CoZnGeO4 in P4122; r²SCAN+U; one-dimensional rms displacement of Zn atoms at 298 K 0.072 Å; one-dimensional rms displacement of Co atoms at 298 K 0.068 Å; one-dimensional rms displacement of Ge atoms at 298 K 0.057 Å; one-dimensional rms displacement of O atoms at 298 K 0.069 Å
Ta4FeP in P4/mcc; r²SCAN; one-dimensional rms displacement of Ta atoms at 0 K 0.029 Å; one-dimensional rms displacement of Fe atoms at 0 K 0.039 Å; one-dimensional rms displacement of P atoms at 0 K 0.043 Å